Simulation summary

r2SCAN+rVV10 run on In(NMe2)3 adsorbed on bare Cu(111), associative (non-dissociative) adsorption at 0.67 nm⁻² finished: shortest interfacial In-Cu bond, adsorbate In to substrate Cu = 2.44 angstrom, shortest interfacial N-Cu bond, adsorbate N to substrate Cu = 2.13 angstrom, largest In-N bond length change, adsorbed minus free molecule = 0.182 angstrom, largest C-N bond length change, adsorbed minus free molecule = 0.021 angstrom